Sr2ZnSbN [P21/m] / HSE06 + spin-orbit coupling / carrier concentration n = p in the undoped material at 600 K: 4.4e+15 cm⁻³ / carrier concentration n = p in the undoped material at 900 K: 2.2e+17 cm⁻³